{"compound": "gaseous TiCl4(thf)⁻", "system": "doublet, anion of: tetrachloro(tetrahydrofuran)titanium", "method": "ωB97X-D3(BJ)", "max. Hirshfeld spin on any one Cl atom": 0.03, "Hirshfeld spin population on the tetrahydrofuran ligand": 0.02}